According to GGA-PBEsol, Co (space group P63/mmc) (under a constant hydrostatic pressure of 4 GPa, in shear on (0001) along [1-100], other stresses relaxed, stress and strain counted from the hydrostatic state) has a length of the most stretched Co–Co bond at 0% shear strain of 2.427 Å, a length of the most stretched Co–Co bond at 1.4% shear strain of 2.444 Å, a length of the most stretched Co–Co bond at 3.5% shear strain of 2.473 Å, a length of the most stretched Co–Co bond at 7% shear strain of 2.538 Å, a length of the most stretched Co–Co bond at 8.8% shear strain of 2.584 Å and a length of the most stretched Co–Co bond at 9.5% shear strain of 2.608 Å.